Calculated properties

We ran transition-state theory on HSE06-D3(BJ)//r2SCAN+rVV10 on the reaction O-H* + HfCl4 → O-HfCl3* + HCl at a full inhibitor layer of trimethoxy(propyl)silane (bound by Si(nPr)(OMe)3 + H* → SiC5H13O2* + CH4O; 1.6 per nm²), less one molecule per cell, on amorphous Ta2O5 with 4.7×10¹⁴ OH/cm² (in-plane cell area 1.27 nm², pressure of the gas 10 Pa) (remark: not checked against measurements; one patch of a glass that a learned potential made; the slab has a lower form; with estimated vibrations) and found that its log10 of the net rate per site in s⁻¹, ignoring competing reactions (150 °C) is 4.1, its log10 of the net rate per site in s⁻¹, ignoring competing reactions (250 °C) is 4.1 and its log10 of the net rate per site in s⁻¹, ignoring competing reactions (350 °C) is 4.1.
When an H atom (neighbours Ga at 1.77 Å (which has 3 O), Zn at 1.86 Å (3 O), Zn at 2.02 Å (3 O); nearest O at 2.70 and 2.73 Å) at an O vacancy holding one H (charge 0; as H on metal; the missing O was bonded to 1 Ga and 3 Zn; nearest metals Ga at 1.8 Å, Zn at 1.9 Å, Zn at 2.2 Å, Zn at 2.7 Å and Zn at 3.3 Å) in non-crystalline In–Ga–Zn oxide with [In]:[Ga]:[Zn] = 1:3:6 is calculated with DFT-r2SCAN (remark: not checked against measurements; a learned potential made the glass; this form is never the stable one in HSE06), the isotropic ¹H hyperfine coupling is 4.7 MHz, the principal ¹H hyperfine value (smallest in size) is 3.9 MHz, the principal ¹H hyperfine value (middle in size) is 4.0 MHz and the principal ¹H hyperfine value (largest in size) is 6.2 MHz.
When the gas-phase reaction AlH2(OMe) → AlH2 + OMe is calculated with r2SCAN-D4//PBE0-D3(BJ) (remark: not checked against measurements), the bond dissociation enthalpy at 298 K is 452.5 kJ/mol.
When N_O in amorphous In-Ga-Zn-O (In:Ga:Zn = 4:1:1) (at an O site with original In–O bond lengths of 2.04, 2.09 and 2.12 Å) is calculated with HSE06 (relaxed in HSE06) (remark: a learned potential made the glass; not checked against measurements, and a related check on crystals missed; one site in one model), the transition level below conduction band (0/-1) is 0.15 eV and the transition level above valence band (0/-1) is 2.18 eV.
We ran DFT-r2SCAN on the CsCl-type IrAl(110) / C11b WSi2(110) junction (listed from the bottom up, matched at 11:8 surface cells, strained by up to 1.9%, each crystal's close-packed rows turned from the last one's by 13°) (remark: an idealized interface) and found that its net Bader charge per area of the lower IrAl is -0.2 e/nm² and its net Bader charge per area of the upper WSi2 is 0.2 e/nm².
When tricarbonyl(trimethylenemethane)ruthenium adsorbed on a full inhibitor layer of pivalic acid (bound by tBuCOOH + NH2* → C5H9O2* + NH3; 3.4 per nm²), less one molecule per cell, on amorphous Si3N4 with surface densities of 4.3 NH2 and 4.3 NH per nm² (1.16 nm² surface unit cell) is calculated with ωB97M-V//r2SCAN+rVV10 (remark: not checked against measurements; one patch of a glass that a learned potential made; the slab has a lower form), the molecular adsorption energy (negative if bound) is -0.82 eV.
We ran r2SCAN on r2SCAN+rVV10 geometries on a Cl atom (in Cl3MoO; bonded to Mo; Cl-Mo 2.25 Å) of reacted MoOCl4 (split into Cl3MoO (on O and Ti) and Cl (on Ti)) on clean (101) face of TiO2 in the anatase structure (surface coverage 0.86 nm⁻²) (remark: other products may be lower) and found that its Bader charge of Cl (ground state) is -0.38 e, its Bader charge of Cl (with the core hole, counting its charge) is 0.13 e and its adsorbate's gain of Bader electrons with the core hole (which overstates the charge transfer) is 0.27.
When an O atom (bonded to 3 In and 1 Zn; 3.99 Å from the defect) at an O vacancy (charge 0; the missing O was bonded to 1 In, 1 Ga and 2 Zn; nearest metals Ga at 1.7 Å, In at 1.9 Å, Zn at 2.4 Å, Zn at 2.9 Å and Zn at 2.9 Å) in non-crystalline In–Ga–Zn oxide with [In]:[Ga]:[Zn] = 3:1:2 is calculated with LAK on r2SCAN geometries (remark: such values missed their lab check; a learned potential made the glass; includes a lasting rearrangement of the glass), the quadrupole coupling C_Q of ¹⁷O is -1.30 MHz.
We ran scalar-relativistic r2SCAN on an isolated system of one neutral yttrium atom and one neutral cadmium atom (lowest state identified, spin-unrestricted SCF) (remark: spin-contaminated, so the true ground state's may differ) and found that its net number of unpaired spins (2.8 Å apart) is 1 and its net number of unpaired spins (3 Å apart) is 1.
When Me2AlCl adsorbed on the Si(100)-(2×1) surface with each dimer atom capped by one Cl (coverage 0.85 per nm², reacted: split into AlCH3Cl2 (with Cl from the surface, unbound) and CH3 (on Si), 1 Al-C bond opened) is calculated with RPBE-D3//r2SCAN+rVV10 (remark: not checked against measurements; counts from the monomer, though the vapour can be largely dimers; other products may be lower), the reactive adsorption energy from the gas (negative if exothermic) is -1.11 eV.
We ran r2SCAN+rVV10//rev-vdW-DF2 on a (10-12) slab of hexagonal VSi2 (vanadium silicide) (space group P6222) (outer planes as cut: Si/Si2/Si/Si at depths of 0.0/0.4/0.9/1.2 Å) (remark: not checked against measurements) and found that its work function is 5.1 eV. In experiments on VSi2 (P6222), the work function is 3.2 eV (298 K).
When cleavage of the SnCl2(NCO)–Cl bond in gas-phase SnCl3(NCO) is calculated with B2GP-PLYP-D3(BJ)//ωB97X-D3(BJ) (remark: not checked against measurements), the bond dissociation energy at 0 K is 3.53 eV.
We ran scalar-relativistic r2SCAN on an isolated system of one neutral niobium atom and one neutral antimony atom (lowest state found, E(AB) − E(A) − E(B)) (remark: not checked against measurements) and found that its interaction energy (1.4 Å apart) is 50.16 eV, its interaction energy (1.5 Å apart) is 32.96 eV, its interaction energy (1.6 Å apart) is 21.22 eV, its interaction energy (1.8 Å apart) is 7.922 eV, its interaction energy (2 Å apart) is 1.400 eV and its interaction energy (2.2 Å apart) is -1.464 eV.
We ran a mean-field microkinetic model on r2SCAN+rVV10//rev-vdW-DF2 (worse than guessing on published processes) on thermally driven ALD of Al3Ti on (110)-oriented, Al-terminated Al3Ti with TiF4 pulsed first, Al(N(CH3)2)3 second and H2 third (doses: 10 Pa for 2 s then 100 Pa for 10 s then 100 Pa for 10 s, with 5 s purges) (remark: this model missed its lab check; saturation is unsure, as dense layers rebuild the surface; no growth of Al3Ti, with solid TiC favoured; that may be false, as this functional puts deposition too far uphill; not yet steady) and found that its net Al growth per cycle (200 °C) is 0.00 atoms/nm² and its net Ti growth per cycle (200 °C) is 0.00 atoms/nm².
We ran r2SCAN+rVV10 on the 180° domain wall on the (11-20) plane in wurtzite Al0.833B0.167N (armchair inversion domain wall, one random 240-site supercell) (remark: not checked against measurements) and found that its wall energy is 332 mJ/m² and its mean barrier for the wall to move one step, held flat is 284 mJ/m².
When a vanadium substitutional on aluminum in monoclinic Al7BN8 (space group Cm) (alloy with ordered site occupancy, 4b crystallographic site with 4 adjacent nitrogen atoms, 1.90 Å away on average) is calculated with DFT-HSE06, the distance from the V atom to its nearest neighbour, N (charge +2) is 1.73 Å, the displacement of the V atom from the lattice site (charge +2) is 0.12 Å, the distance from the V atom to its nearest neighbour, N (charge +1) is 1.86 Å, the displacement of the V atom from the lattice site (charge +1) is 0.07 Å, the distance from the V atom to its nearest neighbour, N (charge 0) is 1.91 Å and the displacement of the V atom from the lattice site (charge 0) is 0.08 Å.